Computed values

Compound  Space group  Theory  Result
tetragonal Ga1 Ge4 S40 V20  I-4, no. 82  DFT-r2SCAN  elastic tensor component C<sub>11</sub> 122 GPa; elastic tensor component C<sub>12</sub> 34.3 GPa; elastic tensor component C<sub>13</sub> 41.7 GPa; elastic tensor component C<sub>33</sub> 119 GPa; elastic tensor component C<sub>44</sub> 53.1 GPa; elastic tensor component C<sub>66</sub> 46.6 GPa
monoclinic Al3 Fe7  C2/m, no. 12  DFT-r2SCAN  elastic tensor component C<sub>44</sub> 116 GPa; elastic tensor component C<sub>55</sub> 45.8 GPa; elastic tensor component C<sub>66</sub> 99.4 GPa; elastic tensor component C<sub>15</sub> 48.5 GPa; elastic tensor component C<sub>25</sub> 13.9 GPa; elastic tensor component C<sub>35</sub> -49.9 GPa
orthorhombic B1 Rh2  Pnma, no. 62  DFT-r2SCAN  elastic tensor component C<sub>11</sub> 371 GPa; elastic tensor component C<sub>12</sub> 214 GPa; elastic tensor component C<sub>13</sub> 236 GPa; elastic tensor component C<sub>22</sub> 307 GPa; elastic tensor component C<sub>23</sub> 176 GPa; elastic tensor component C<sub>33</sub> 237 GPa
Nd2B5  C2/c  DFT-r2SCAN  elastic tensor component C<sub>11</sub> 233 GPa; elastic tensor component C<sub>12</sub> 29.8 GPa; elastic tensor component C<sub>13</sub> 70.5 GPa; elastic tensor component C<sub>22</sub> 299 GPa; elastic tensor component C<sub>23</sub> 41.2 GPa; elastic tensor component C<sub>33</sub> 272 GPa
Hf2PtAl3  R-3m  DFT-r2SCAN  elastic tensor component C<sub>11</sub> 279 GPa; elastic tensor component C<sub>12</sub> 80.3 GPa; elastic tensor component C<sub>13</sub> 93.1 GPa; elastic tensor component C<sub>33</sub> 300 GPa; elastic tensor component C<sub>44</sub> 104 GPa; elastic tensor component C<sub>14</sub> 0.8 GPa
tetragonal Cr1 Fe1 Rh6  P4/mmm, no. 123  DFT-r2SCAN  elastic tensor component C<sub>11</sub> 359 GPa; elastic tensor component C<sub>12</sub> 183 GPa; elastic tensor component C<sub>13</sub> 176 GPa; elastic tensor component C<sub>33</sub> 358 GPa; elastic tensor component C<sub>44</sub> 172 GPa; elastic tensor component C<sub>66</sub> 177 GPa
monoclinic As2 Bi1 La4 Se1  P2/m, no. 10  r2SCAN+rVV10  elastic tensor component C<sub>46</sub> 20.6 GPa
monoclinic Mg1 N6 Sc5  C2/m, no. 12  DFT-r2SCAN  elastic tensor component C<sub>11</sub> 383 GPa; elastic tensor component C<sub>12</sub> 108 GPa; elastic tensor component C<sub>13</sub> 100 GPa; elastic tensor component C<sub>22</sub> 387 GPa; elastic tensor component C<sub>23</sub> 101 GPa; elastic tensor component C<sub>33</sub> 392 GPa
Mn3Ga2Al2  C2/m  DFT-r2SCAN  elastic tensor component C<sub>11</sub> 179 GPa; elastic tensor component C<sub>12</sub> 77.0 GPa; elastic tensor component C<sub>13</sub> 39.0 GPa; elastic tensor component C<sub>22</sub> 166 GPa; elastic tensor component C<sub>23</sub> 53.4 GPa; elastic tensor component C<sub>33</sub> 207 GPa
SrAg4Sb2  R-3m  DFT-r2SCAN  elastic tensor component C<sub>11</sub> 113 GPa; elastic tensor component C<sub>12</sub> 52.0 GPa; elastic tensor component C<sub>13</sub> 29.9 GPa; elastic tensor component C<sub>33</sub> 81.0 GPa; elastic tensor component C<sub>44</sub> 8.0 GPa; elastic tensor component C<sub>14</sub> 13.6 GPa
orthorhombic Pt5 Ta1  Cmmm, no. 65  DFT-r2SCAN  elastic tensor component C<sub>11</sub> 364 GPa; elastic tensor component C<sub>12</sub> 229 GPa; elastic tensor component C<sub>13</sub> 216 GPa; elastic tensor component C<sub>22</sub> 361 GPa; elastic tensor component C<sub>23</sub> 218 GPa; elastic tensor component C<sub>33</sub> 356 GPa
CsUO3Cl  P21/m  DFT-r2SCAN  elastic tensor component C<sub>46</sub> 1.0 GPa
monoclinic B18 C1 Sc1 Si4  C2/m, no. 12  DFT-r2SCAN  elastic tensor component C<sub>11</sub> 384 GPa; elastic tensor component C<sub>12</sub> 49.6 GPa; elastic tensor component C<sub>13</sub> 103 GPa; elastic tensor component C<sub>22</sub> 417 GPa; elastic tensor component C<sub>23</sub> 92.7 GPa; elastic tensor component C<sub>33</sub> 365 GPa
Ba4Pt3O9  P1  DFT-r2SCAN  elastic tensor component C<sub>44</sub> 41.1 GPa; elastic tensor component C<sub>55</sub> 38.7 GPa; elastic tensor component C<sub>66</sub> 30.8 GPa; elastic tensor component C<sub>14</sub> 1.3 GPa; elastic tensor component C<sub>15</sub> -0.3 GPa; elastic tensor component C<sub>16</sub> 0.7 GPa
hexagonal Ba1 Cu1 Ni1 Si1  P-6m2, no. 187  DFT-r2SCAN  elastic tensor component C<sub>11</sub> 160 GPa; elastic tensor component C<sub>12</sub> 58.2 GPa; elastic tensor component C<sub>13</sub> 28.1 GPa; elastic tensor component C<sub>33</sub> 119 GPa; elastic tensor component C<sub>44</sub> 12.1 GPa
orthorhombic Au1 C2 Ti4  Cmcm, no. 63  DFT-r2SCAN  elastic tensor component C<sub>11</sub> 345 GPa; elastic tensor component C<sub>12</sub> 138 GPa; elastic tensor component C<sub>13</sub> 105 GPa; elastic tensor component C<sub>22</sub> 311 GPa; elastic tensor component C<sub>23</sub> 129 GPa; elastic tensor component C<sub>33</sub> 319 GPa
CsK2Fe3(P2O7)2Cl  P-1  r2SCAN+U  elastic tensor component C<sub>44</sub> 25.6 GPa; elastic tensor component C<sub>55</sub> 22.6 GPa; elastic tensor component C<sub>66</sub> 29.4 GPa; elastic tensor component C<sub>14</sub> 3.3 GPa; elastic tensor component C<sub>15</sub> 6.3 GPa; elastic tensor component C<sub>16</sub> -2.6 GPa
C15H6CuN7S  Pmn21  r2SCAN+rVV10  elastic tensor component C<sub>44</sub> 10.5 GPa; elastic tensor component C<sub>55</sub> 14.2 GPa; elastic tensor component C<sub>66</sub> 6.2 GPa
orthorhombic Na2 Sb2 Sr1 Zn1  Pmc2<sub>1</sub>, no. 26  r2SCAN+rVV10  elastic tensor component C<sub>44</sub> 18.9 GPa; elastic tensor component C<sub>55</sub> 25.7 GPa; elastic tensor component C<sub>66</sub> 11.7 GPa
orthorhombic Cr3 V1  Immm, no. 71  DFT-r2SCAN  elastic tensor component C<sub>11</sub> 312 GPa; elastic tensor component C<sub>12</sub> 42.6 GPa; elastic tensor component C<sub>13</sub> 31.4 GPa; elastic tensor component C<sub>22</sub> 207 GPa; elastic tensor component C<sub>23</sub> 72.2 GPa; elastic tensor component C<sub>33</sub> 214 GPa
monoclinic Cd2 P1 Sb3 Sn2  C2, no. 5  r2SCAN+rVV10  elastic tensor component C<sub>11</sub> 77.8 GPa; elastic tensor component C<sub>12</sub> 39.0 GPa; elastic tensor component C<sub>13</sub> 29.6 GPa; elastic tensor component C<sub>22</sub> 69.6 GPa; elastic tensor component C<sub>23</sub> 40.3 GPa; elastic tensor component C<sub>33</sub> 77.4 GPa
hexagonal C2 Nb4 P1 Zn1  P-6m2, no. 187  DFT-r2SCAN  elastic tensor component C<sub>11</sub> 358 GPa; elastic tensor component C<sub>12</sub> 101 GPa; elastic tensor component C<sub>13</sub> 120 GPa; elastic tensor component C<sub>33</sub> 293 GPa; elastic tensor component C<sub>44</sub> 135 GPa
C6H8Be2F6N4  C2/c  r2SCAN+rVV10  elastic tensor component C<sub>11</sub> 39.3 GPa; elastic tensor component C<sub>12</sub> 25.5 GPa; elastic tensor component C<sub>13</sub> 18.0 GPa; elastic tensor component C<sub>22</sub> 45.8 GPa; elastic tensor component C<sub>23</sub> 13.7 GPa; elastic tensor component C<sub>33</sub> 36.5 GPa
La3Si2  P4/mbm  DFT-r2SCAN  elastic tensor component C<sub>11</sub> 106 GPa; elastic tensor component C<sub>12</sub> 41.9 GPa; elastic tensor component C<sub>13</sub> 34.5 GPa; elastic tensor component C<sub>33</sub> 93.2 GPa; elastic tensor component C<sub>44</sub> 39.0 GPa; elastic tensor component C<sub>66</sub> 21.1 GPa
monoclinic CaSiO<sub>3</sub> (calcium metasilicate)  C2/c, no. 15  DFT-r2SCAN  elastic tensor component C<sub>11</sub> 164 GPa; elastic tensor component C<sub>12</sub> 69.5 GPa; elastic tensor component C<sub>13</sub> 43.9 GPa; elastic tensor component C<sub>22</sub> 134 GPa; elastic tensor component C<sub>23</sub> 53.9 GPa; elastic tensor component C<sub>33</sub> 241 GPa
tetragonal Au1 La2 Ni4 Si3  P-4m2, no. 115  DFT-r2SCAN  elastic tensor component C<sub>11</sub> 185 GPa; elastic tensor component C<sub>12</sub> 78.4 GPa; elastic tensor component C<sub>13</sub> 118 GPa; elastic tensor component C<sub>33</sub> 171 GPa; elastic tensor component C<sub>44</sub> 48.5 GPa; elastic tensor component C<sub>66</sub> 22.3 GPa
orthorhombic B1 Co1 Mn1  Pnma, no. 62  DFT-r2SCAN  elastic tensor component C<sub>44</sub> 191 GPa; elastic tensor component C<sub>55</sub> 116 GPa; elastic tensor component C<sub>66</sub> 191 GPa
MgCr2F12  P-1  r2SCAN+U+rVV10  elastic tensor component C<sub>44</sub> 19.9 GPa; elastic tensor component C<sub>55</sub> 22.0 GPa; elastic tensor component C<sub>66</sub> 21.4 GPa; elastic tensor component C<sub>14</sub> -4.3 GPa; elastic tensor component C<sub>15</sub> -3.7 GPa; elastic tensor component C<sub>16</sub> -0.8 GPa
tetragonal Al1 Ca2 Ge3 Zn4  P-4m2, no. 115  DFT-r2SCAN  elastic tensor component C<sub>11</sub> 111 GPa; elastic tensor component C<sub>12</sub> 53.4 GPa; elastic tensor component C<sub>13</sub> 36.1 GPa; elastic tensor component C<sub>33</sub> 154 GPa; elastic tensor component C<sub>44</sub> 32.5 GPa; elastic tensor component C<sub>66</sub> 33.9 GPa
orthorhombic Fe<sub>3</sub>B (triiron boride)  Cmcm, no. 63  DFT-r2SCAN  elastic tensor component C<sub>44</sub> 109 GPa; elastic tensor component C<sub>55</sub> 173 GPa; elastic tensor component C<sub>66</sub> 130 GPa
rhombohedral C<sub>18</sub>H<sub>6</sub>Ca<sub>3</sub>O<sub>12</sub>  R-3, no. 148  r2SCAN+rVV10  elastic tensor component C<sub>11</sub> 142 GPa; elastic tensor component C<sub>12</sub> 77.7 GPa; elastic tensor component C<sub>13</sub> 27.5 GPa; elastic tensor component C<sub>33</sub> 27.9 GPa; elastic tensor component C<sub>44</sub> 0.3 GPa; elastic tensor component C<sub>14</sub> 1.6 GPa
orthorhombic N4 Sc3 Zr1  Cmmm, no. 65  DFT-r2SCAN  elastic tensor component C<sub>11</sub> 455 GPa; elastic tensor component C<sub>12</sub> 112 GPa; elastic tensor component C<sub>13</sub> 107 GPa; elastic tensor component C<sub>22</sub> 459 GPa; elastic tensor component C<sub>23</sub> 112 GPa; elastic tensor component C<sub>33</sub> 461 GPa